DFT results

free pair of neutral carbon and titanium atoms, zero of energy at infinitely separated atoms, lowest electronic state obtained | scalar-relativistic CCSD(T) (remark: not checked against measurements) | E_int at R = 0.8 Å: 59.71 eV | E_int at R = 0.9 Å: 32.68 eV | E_int at R = 1 Å: 17.04 eV | E_int at R = 1.1 Å: 7.882 eV | E_int at R = 1.2 Å: 2.562 eV | E_int at R = 1.3 Å: -0.555 eV
coherent epitaxial W film on Al(100) | r2SCAN+rVV10 (remark: this method missed its lab check on wetting) | energy cost per film atom of growing monolayer 1 from strain-free bulk metal (negative when wetting is favoured): 1.59 eV | energy per atom to add ML 2, referenced to strain-free bulk metal: 0.62 eV | energy per atom to add ML 3, referenced to strain-free bulk metal: 0.55 eV | change in surface energy on adding the first monolayer, relative to the bulk metal: 3.19 J/m² | monolayer binding energy per adatom, relative to atoms in vacuum, for the first ML (> 0 if bound): 6.77 eV | energy cost per atom of placing the first monolayer in the second layer, with the substrate's top layer above it: -1.05 eV
c-CeO2(110) (fluorite, Fm-3m, free-standing slab, 4 cation layers), bare surfaces | one-shot HSE06 on r2SCAN+rVV10 orbitals and geometries (remark: not checked against measurements; one-shot gaps come out too wide in this compound; the k-mesh can miss a band edge) | EA (average of both surfaces): 1.61 eV | calculated bandgap (counting any surface states): 4.18 eV
initially bare Cu(110), after adsorbing 11.2 N per nm², removal of one surface atom as Cu(g), 0.72 nm² cell | RPBE//r2SCAN+rVV10 (remark: not checked against measurements; a rebuilt layer, which a real surface needn't reach; an upper bound) | removal energy at the easiest site found, with any ligands taken from the surface: 3.00 eV
copper in place of an tantalum atom in amorphous Ta50Si20N30, mean of the per-site values | PBEsol on r2SCAN geometries (remark: not checked against measurements; a learned potential made the glass) | substitution energy with bulk Cu and bulk Ta as reference states: 1.79 eV
am-SiO2 with a surface concentration of 4.1 Si-CH3 moieties per nm², Cl atom (in ClF, which has no bond to the surface; bonded to F) of reacted ClF3 (split into ClF (with no bond to the surface), CH3F (with CH3 from the slab, with no bond to the surface) and F (on Si)), surface concentration Γ = 0.69 nm⁻² | r2SCAN ΔSCF on r2SCAN+rVV10 geometries (remark: not checked against measurements; one small patch, and a learned potential made the glass; other products may be lower) | Cl 2p3/2 initial-state shift vs. Cl bound to 3 F in ClF3(g): -4.50 eV
amorphous In-Ga-Zn oxide (In:Ga:Zn = 1:3:6), O atom (neighbours Zn at 1.90 Å (which has 3 O), Zn at 1.93 Å (3 O), Zn at 1.99 Å (4 O), Zn at 2.08 Å (4 O); H at 2.29 Å; 1.85 Å from the defect) at an O vacancy holding one H (charge 0; as H on metal; the missing O was bonded to 1 Ga and 3 Zn; nearest metals Zn at 1.6 Å, Zn at 1.7 Å, Zn at 1.8 Å, Zn at 3.5 Å and Zn at 3.5 Å) | LAK on r2SCAN geometries (remark: a learned potential made the glass; this form is never the stable one in HSE06) | Ns↑ − Ns↓ in the atom's PAW sphere: 0.005 electrons | p component of the local spin magnetization in the PAW sphere: 0.104 electrons
α-Al2O3 (R-3c), interstitial C, charge +4 | hybrid DFT (HSE06) | separation between the carbon atom and each of its 3 nearest oxygen atoms: 1.29 Å | radial force constant kr between C and each of its 3 nearest O neighbours: 36.6 eV/Å²
H transfer from adsorbed HCOOH to adsorbed acac, giving Hacac* + HCOO*, on Ni(111), Hacac: acetylacetone (enol), acac: acetylacetonate | RPBE//rev-vdW-DF2 | ΔE‡ from the separately adsorbed reactants: 0.30 eV
HN(CH3)2 on the (111) surface of iridium | optB88-vdW//rev-vdW-DF2 (remark: the same calculation in rev-vdW-DF2 missed its lab check on binding energies) | Gibbs adsorption energy within the harmonic approximation at 200 °C and 10 Pa: -0.23 eV | Gibbs adsorption energy within the harmonic approximation at 300 °C and 10 Pa: 0.03 eV | Gibbs adsorption energy within the harmonic approximation at 400 °C and 10 Pa: 0.29 eV
wurtzite AlN with substitutional Zn (4.17% of cations) and substitutional O (4.17% of anions), cell and ions relaxed to zero stress, single Al46Zn2N46O2 SQS cell | r2SCAN+rVV10 | longitudinal acoustic velocity along c (open circuit): 10.91 km/s
one O atom on free-standing monolayer 1H-MoS2 with O in place of one S of the upper face, where it lands from below | r2SCAN+rVV10 | height above the sheet's mid-plane: -2.94 Å | O Bader charge: -1.16 e | magnetic moment in the PAW sphere of O: 0.00 μB | shortest guest–sheet O–S distance: 1.47 Å | maximum atomic displacement in the sheet: 0.11 Å | total spin moment Ms: 0.00 μ_B
monoclinic HfO2, Ir in an interstitial position (Ir(i)), total magnetic moment 1 μB for q = +2 and 0 μB for q = +1 | DFT (r2SCAN) (remark: such values missed their lab check) | relaxation energy in charge state +2, from the equilibrium geometry of charge state +1: 0.87 eV | electron–phonon coupling strength (Huang–Rhys factor) in charge state +2, from the geometry of charge state +1: 25 | accepting-mode phonon energy ħΩ for charge state +2, along the +2/+1 configuration coordinate: 28 meV | relaxation energy in charge state +1, from the equilibrium geometry of charge state +2: 0.94 eV | electron–phonon coupling strength (Huang–Rhys factor) in charge state +1, from the geometry of charge state +2: 26 | accepting-mode phonon energy ħΩ for charge state +1, along the +2/+1 configuration coordinate: 30 meV
silicon-doped wurtzite GaN (12.5% of the cation sites) with 4.17% compensating cation vacancies, fully relaxed, one Ga40Si6N48 SQS, lowest unconstrained polarization switching pathway found for 48 f.u. | r2SCAN+rVV10 | cell volume per cation at the saddle point: 22.29 Å³ | axial ratio c/a at the transition state: 1.629 | calculated bandgap (at the transition state): 1.65 eV
low-density a-InGaZnO4 (ρ = 5.24 g/cm³), O atom (bonded to 2 In and 1 Ga; 3.62 Å from the defect) at interstitial H (charge -1; as a hydroxyl; nearest metals Ga at 2.5 Å, In at 2.6 Å, Zn at 2.8 Å, In at 3.0 Å and In at 3.1 Å) | DFT (r2SCAN) (remark: not checked against measurements; a learned potential made the glass; metals trap two of the electrons, and in HSE06 such forms are almost never as stable as charge +1; without the cell's charged background, about 0.2 eV higher per unit of positive charge; with the core hole its sign may differ) | O 1s XPS binding energy shift (initial-state approximation) referenced to the mean of all O sites in the defect-free film: -0.39 eV | initial-state contribution to the O 1s binding energy shift, referenced to the same atom with no defect present: 0.23 eV
CH3NC(CH2)NCH on the (10-11) surface of ruthenium | rev-vdW-DF2 (remark: this method missed its lab check) | ΔEf (vs. CH4(g), NH3(g), H2(g)): 3.34 eV
uncovered Mo(110) compared with a SiOCH surrogate, methylated amorphous SiO2 carrying 2.8 Si-bound CH3 and 1.4 OH per nm², initial uptake of bis(ethylcyclopentadienyl)ruthenium after the inhibitor (dimethylamino)trimethylsilane (100 Pa; a layer with a one-molecule gap in each cell wherever it stays, which leaves SiOCH with none), gas-phase precursor at a pressure of 10 Pa | transition-state theory on optB88-vdW//r2SCAN+rVV10 (no better than guessing on published processes) (remark: r2SCAN+rVV10 missed its lab check on sticking probabilities; first steps on ideal surfaces, not a film's selectivity; one patch of a glass that a learned potential made; the limits are for a further step that takes 1 s or no time; the slab may have a lower form; this approach missed its lab check on selectivity; uptake on Mo(110) may be too high; uptake on SiOCH may be too high) | lower bound on the orders of magnitude by which uptake is faster on Mo(110) than on SiOCH at 150 °C: 14.4 | maximum log10 ratio of uptake rates, Mo(110) over SiOCH, at 150 °C (upper bound): 18.1
amorphous Ga-Zn oxide (Ga:Zn = 1:1), Zn atom (bonded to 4 O; 2.94 Å from the defect) at an O vacancy holding one H (charge +1; as H on metal; the missing O was bonded to 2 Ga and 2 Zn; nearest metals Ga at 1.8 Å, Zn at 2.0 Å, Ga at 2.5 Å, Zn at 2.7 Å and Zn at 2.9 Å) | LAK on r2SCAN geometries (remark: such values missed their lab check; a learned potential made the glass; the sign means little, as η is near 1) | C_Q (e²qQ/h) of ⁶⁷Zn: -31.1 MHz
W (110), bare, tetrakis(dimethylamido)hafnium adsorbed on a full inhibitor layer of pyridine (bound by pyridine → C5H4N* + ½ H2; 4.7 per nm²), less one molecule per cell,, 1.48 nm² surface unit cell | transition-state theory on optB88-vdW//r2SCAN+rVV10 (remark: not checked against measurements; with estimated vibrations) | activation energy of non-dissociative desorption at 250 °C (Arrhenius): 0.92 eV | log10(k_des/s⁻¹) for molecular desorption at 150 °C: 8.1 | log10(k_des/s⁻¹) for molecular desorption at 250 °C: 10.2 | log10(k_des/s⁻¹) for molecular desorption at 350 °C: 11.6
CoSi2 (Fm-3m), Si on Co's site paired with one Co vacancy | r2SCAN + transition-state theory with r2SCAN vibrations (remark: this method missed its lab check on diffusion in compounds; the vibrations may not be converged with the k-points) | log10(D_defect / cm² s⁻¹) at 300 °C: -21.9
Rh(111) covered by one pseudomorphic Ir monolayer | DFT (PBEsol) (remark: the added element's arrangement is assumed) | electron work function: 5.62 eV
clean Si(001)-2×1, band of the rock of SiH2 bonded to C and Ge (mixed with the rock of CH3 bonded to Si; one mode per cell) at the reacting site after the step SiH3CH3(g) → SiH2CH3* + H* (at the two atoms of one dimer (bare Si and bare Ge)), 2.4 nm² cell | r2SCAN+rVV10 (remark: not checked against measurements; this method's intensities are noisy on Si and Ge, and weak ones by twofold or more; the product may have lower forms) | infrared band strength per cell for out-of-plane polarisation: 1.1 km/mol
transition state for gas-phase oxidative addition of SiH4 to IrCl3 to give IrH(SiH3)Cl3, singlet PES, step 2/2 | ωB97X-D3(BJ) (remark: spin-contaminated) | Si–H separation for the bond that undergoes scission in the reaction: 1.90 Å | Mayer bond order of the Si–H bond broken in the reaction: 0.27 | iridium–silicon distance for the bond that the reaction forms: 2.36 Å | Mayer bond index of the Ir-Si bond that the reaction creates: 0.85 | iridium–hydrogen distance for the bond that the reaction forms: 1.60 Å | Mayer bond index of the Ir-H bond that the reaction creates: 0.60
Si-terminated tetragonal MoSi2(112) surface with one Si atom at 0.5 Å depth replaced by Ge | rev-vdW-DF2 (remark: this method missed its lab check on pure metals) | E_f(Ge_Si) with respect to solid Ge and Si: 0.03 eV | segregation energy relative to the equivalent site 4.4 Å below the surface (negative if this site is favored): -0.55 eV